First-principles data

GGA-PBE predicts that ordered MoS1.25Se0.25Te0.5 (#8) (+0.75% (100) biaxial strain) has a calculated electronic band gap of 0.5 eV. LDA gives MnNi2Si (#123) a calculated electronic band gap of 0.0 eV.